monoclinic Cu3KTe2 (No. 12) by HSE => theoretical direct band gap 1.36 eV
cubic Ni20Ta3B6 (No. 225) by r²SCAN => net magnetic moment μ 0.00 μB per atom
monoclinic Pd3TbGe4 (No. 12) by r²SCAN (remark: 4f levels left out) => theoretical bandgap energy 0.00 eV
PdBrF (P3m1) by r2SCAN+rVV10 => mean atomic volume 19.9 Å³/atom
face-centered cubic Al by GGA-PBE => density 2.72 g/cc, formation energy with respect to competing phases 1 meV atom⁻¹, atomization energy per atom 3.43 eV/atom, N(E_F) 0.40 per eV per atom [measured: density 2.71 g/cm³ (fcc, 293 K), cohesive energy 3.34 eV per atom]
cubic MgLu2O4 (No. 227) by GGA-PBE => mean atomic volume 13.9 Å³/atom
Sr2ZrTiSe6 (P21/m) by HSE => theoretical direct band gap 0.48 eV
trigonal NiKIO6 (No. 149) by r²SCAN => net magnetic moment μ 0.00 μB per atom
monoclinic HSi2O3Cl (No. 8) by optB86b-vdW => theoretical direct band gap 6.46 eV
triclinic N3S5HO4 (No. 1) by r2SCAN+D4 => net magnetic moment μ 0.00 μB per atom
hexagonal TaHf2B6 (No. 191) by GGA-PBE => mean atomic volume 9.7 Å³/atom
rhombohedral In2AgS3Cl (No. 166) by r²SCAN => r2SCAN electronic dielectric constant 5.98
tetragonal AlBe2B2 (No. 139) by r²SCAN => density 2.70 g/cc, formation energy with respect to competing phases 46 meV atom⁻¹, atomization energy per atom 4.73 eV/atom, N(E_F) 0.13 per eV per atom
monoclinic HfUBa2O6 (No. 12) by r2SCAN+U => theoretical bandgap energy 1.69 eV
tetragonal FeCuRbF7 (No. 107) by r²SCAN => net magnetic moment μ 0.00 μB per atom
AgMo3Te3 (P63/m) by r²SCAN => shear modulus G 16 GPa, elastic modulus (E) 42 GPa
Sr2NiOsO6 (I4/m) by r²SCAN => density 7.16 g/cc, formation energy with respect to competing phases -32 meV atom⁻¹, atomization energy per atom 5.42 eV/atom, N(E_F) 0.46 per eV per atom
rhombohedral Ni4ZrB (No. 160) by r²SCAN => mismatch between the occupied Ni d states and those of Pd 0.26 eV
Rb4Na2Pd3H6 (C2/m) by r²SCAN => ΔH_f -0.26 eV/atom
tetragonal Os2V (No. 139) by GGA-PBE => ΔH_f -0.03 eV/atom
tetragonal Zn2Tl3Cs2F9 (No. 139) by an optimally tuned hybrid (PBE-based) => tuned fraction of short-range exact exchange 58.8 %, position variance ⟨r²⟩ − ⟨r⟩² of the tuning Wannier function 1.23 Å²
tetragonal MnCaSi (No. 129), transition: Néel by r2SCAN fit to orders => Curie-Weiss temperature from energy mapping -1317 K
monoclinic PtOF2 (No. 12) by r2SCAN+D4 => density 8.51 g/cc, formation energy with respect to competing phases 94 meV atom⁻¹, N(E_F) 0.44 per eV per atom
monoclinic IrCs4O4 (No. 12) by a test of r2SCAN's magnetic order (no splitting calculated) => HSE06 mean altermagnetic band splitting 0.000 eV